First-principles data

r2SCAN+rVV10 predicts that tetragonal AcLa [P4/mmm, no. 123] has a mean atomic volume of 40.0 Å³ per atom.